Calculated properties

[MS0] CuNi2Zr3 [P4/mmm, No. 123] (remark: doubtful: it includes the strain energy of another functional's geometry): formation energy = -0.28 eV/atom
[MACE-MPA-0 (machine-learned potential)] Zn3Be2S3Te2 [R3m, No. 160]: formation energy = -0.57 eV/atom
[MACE-MPA-0 (machine-learned potential)] Pt3Fe4Mn [Pmm2, No. 25] (remark: not the ground state): shear modulus (Hill average) = 61.61 GPa, Young's modulus (Hill average) = 165.2 GPa, Poisson's ratio (Hill average) = 0.341, longitudinal speed of sound in a polycrystal = 4.429 km/s, transverse speed of sound in a polycrystal = 2.176 km/s, elastic Debye temperature = 303.5 K
[DFT-LDA] Mo8V [I4/mmm, No. 139], biaxially strained by +1.6% in the (001) plane: density of states within about 0.2 eV of the Fermi level = 0.570 states/eV per atom, energy relative to the unstrained cell = 12.42 meV/atom, mean in-plane stress, positive in tension = 8.180 GPa
[GGA-PBEsol] Rb2Li2ZrS4 [C222]: mean electron effective mass = 1.18 m_e
[PET-OMat-S (machine-learned potential)] SnMn3 [Pm-3n, No. 223] (remark: not the ground state): shear modulus (Hill average) = 22.52 GPa, Young's modulus (Hill average) = 60.49 GPa, elastic constant C11 = 168.2 GPa, elastic constant C12 = 12.19 GPa, elastic constant C44 = 6.35 GPa, Poisson's ratio (Hill average) = 0.343
[GGA-PBEsol] NiPd2Ge4 [R-3m, No. 166]: calculated band gap = 0.00 eV
[PET-MAD-S 1.6 (machine-learned potential)] Zn3N2 [R-3c, No. 167]: elastic constant C44 = 38.92 GPa, Poisson's ratio (Hill average) = 0.354, longitudinal speed of sound in a polycrystal = 5.764 km/s, transverse speed of sound in a polycrystal = 2.737 km/s, elastic Debye temperature = 408.7 K